With PBEsol (partly with r2SCAN force constants) + T-matrix and Boltzmann transport, we obtain for molybdenum in an interstitial position (Mo_i) in cubic BN (uncharged defects, concentration 1×10^20 cm^-3) (remark: the same calculation in r2SCAN missed its lab check; from a small supercell, whose images affect the defect strongly) a κL (300 K, massless defect, IFC perturbation only) of 203 W/mK. Calculations on rhenium replacing carbon (Re_C) in 4H-SiC (4H, C k site, charge state +1, 2 unpaired electrons, off-site Re, free-carrier scattering neglected, defect concentration 1×10²⁰ cm⁻³, directionally averaged) with r2SCAN + T-matrix and Boltzmann transport (remark: this method missed its lab check on dopants that give free carriers; the defect's scattering is probably a little low; leaves out scattering by the defect's spin or reorientation) yield a lattice thermal conductivity at 300 K with defect scattering from force-constant changes only of 235 W/mK. Calculations on Mn on Ga's site in beta-Ga2O3 in C2/m (octahedral Ga site, charge +1, 3 unpaired electrons, no free-carrier scattering, averaged over directions) with r2SCAN + T-matrix and Boltzmann transport (remark: this method missed its lab check on dopants that give free carriers; the defect's scattering is probably a little low; leaves out scattering by the defect's spin or reorientation) yield a phonon thermal conductivity at 300 K and a defect density of 1 × 10¹⁷ cm⁻³ of 18.7 W/mK, a phonon heat conductivity for 1 × 10¹⁸ defects per cubic centimetre at 300 K of 18.7 W/mK, a lattice heat conductivity for 1 × 10¹⁹ defects per cubic centimeter at 300 K of 18.6 W/mK, a phonon thermal conductivity at 300 K and a defect density of 1 × 10²⁰ cm⁻³ of 17.8 W/mK and a lattice thermal conductivity (LTC) with 1 × 10^21 defects/cm^3 at T = 300 K of 13.7 W/mK. With HSE06 (partly with r2SCAN force constants) + T-matrix and Boltzmann transport, we obtain for aluminum in an interstitial position (Al_i) in zinc-blende InAs in F-43m, No. 216 (charge state +3, free-carrier scattering neglected) (remark: the same calculation in r2SCAN missed its lab check on dopants that give free carriers; the defect's scattering is probably a little low) a phonon thermal conductivity at 300 K and a defect density of 1 × 10¹⁷ cm⁻³ of 27.2 W/mK, a phonon heat conductivity for 1 × 10¹⁸ defects per cubic centimetre at 300 K of 26.8 W/mK, a lattice heat conductivity for 1 × 10¹⁹ defects per cubic centimeter at 300 K of 23.6 W/mK, a phonon thermal conductivity at 300 K and a defect density of 1 × 10²⁰ cm⁻³ of 14.9 W/mK and a lattice thermal conductivity (LTC) with 1 × 10^21 defects/cm^3 at T = 300 K of 7.31 W/mK. With r2SCAN + T-matrix and Boltzmann transport, we obtain for Si on O's site in bixbyite In2O3 in Ia-3 (charge +4, Si relaxed off the site, like an interstitial beside a vacancy, no free-carrier scattering) (remark: this method missed its lab check on dopants that give free carriers; the defect's scattering is probably a little low; rough, as it's largely extrapolated to long waves) a lattice thermal conductivity (LTC) with 1 × 10^21 defects/cm^3 at T = 300 K of 2.92 W/mK. With HSE06 (partly with r2SCAN force constants) + T-matrix and Boltzmann transport, we obtain for nitrogen replacing oxygen (N_O) in baddeleyite-type HfO2 (threefold O site, charge +4, 1 unpaired electron, N relaxed off the site, like an interstitial beside a vacancy, no free-carrier scattering, 1e20 defects/cm³, axes a < b < c) (remark: the same calculation in r2SCAN missed its lab check on dopants that give free carriers; the defect's scattering is probably a little low; leaves out scattering by the defect's spin or reorientation; the host's anharmonic force constants fit less well than usual) a lattice thermal conductivity along the a axis at 300 K of 9.75 W/mK, a κL along b at 300 K of 10.2 W/mK and a lattice thermal conductivity perpendicular to the ab plane at 300 K of 8.55 W/mK. With r2SCAN + T-matrix and Boltzmann transport, we obtain for potassium replacing silicon (K_Si) in β-Si3N4 in P63/m, No. 176 (q = -3, K relaxed off-site to a vacancy–interstitial-like geometry, no electron–phonon scattering, defect density 1e20 cm⁻³, isotropic average) (remark: this method missed its lab check on dopants that give free carriers; the defect's scattering is probably a little low; this method makes the pure crystal's conductivity far too high; rough, as a distortion around the defect is nearly unstable) a lattice thermal conductivity at 300 K with defect scattering from force-constant changes only of 79.7 W/mK. Calculations on platinum replacing zinc (Pt_Zn) in wurtzite ZnO in P63mc, No. 186 (charge state -1, 1 unpaired electron, off-centre Pt, no phonon scattering by free carriers, 1×10^20 cm^-3 defects, averaged over crystal directions) with PBEsol (partly with r2SCAN force constants) + T-matrix and Boltzmann transport (remark: the same calculation in r2SCAN missed its lab check on dopants that give free carriers; the defect's scattering is probably a little low; leaves out scattering by the defect's spin or reorientation) yield a phonon thermal conductivity at 300 K with mean free paths limited to 20 nm by boundary scattering of 7.68 W/mK, a phonon thermal conductivity at 300 K with mean free paths limited to 100 nm by boundary scattering of 11.8 W/mK and a phonon thermal conductivity at 300 K with mean free paths limited to 1000 nm by boundary scattering of 15.1 W/mK. With r2SCAN + T-matrix and Boltzmann transport, we obtain for cobalt replacing indium (Co_In) in ZnInGaO4 in R3m, No. 160 (ordered structure, neutral charge state, defect concentration 1×10²⁰ cm⁻³) (remark: this method missed its lab check; the real, disordered material conducts heat much less well) a lattice thermal conductivity along the c axis at 300 K of 16.5 W/mK. Calculations on scandium replacing aluminum (Sc_Al) in alpha-Al2O3 in R-3c, No. 167 (q = -1, S = 1/2, no electron-phonon scattering, defect density 1e20 cm⁻³, orientational average) with r2SCAN + T-matrix and Boltzmann transport (remark: this method missed its lab check on dopants that give free carriers; leaves out scattering by the defect's spin or reorientation) yield a phonon thermal conductivity at 300 K with the defect's mass mismatch but unchanged force constants of 38.0 W/mK. Calculations on chlorine in an interstitial position (Cl_i) in cubic BAs in F-43m, No. 216 (1×10²⁰ cm⁻³ of defects in the +1 charge state, neglecting phonon-carrier scattering) with PBEsol (partly with r2SCAN force constants) + T-matrix and Boltzmann transport (remark: the same calculation in r2SCAN missed its lab check on dopants that give free carriers; from a small supercell, whose images affect the defect strongly; rough, as an atom is too loosely held to be harmonic) yield a κL (300 K, massless defect, IFC perturbation only) of 139 W/mK. Calculations on interstitial Cu in rutile SnO2 in P42/mnm (charge +2, 1 unpaired electron, no free-carrier scattering, 1e20 defects/cm³, averaged over directions) with r2SCAN + T-matrix and Boltzmann transport (remark: this method missed its lab check on dopants that give free carriers; the defect's scattering is probably a little low; leaves out scattering by the defect's spin or reorientation) yield a κL (300 K, massless defect, IFC perturbation only) of 30.6 W/mK.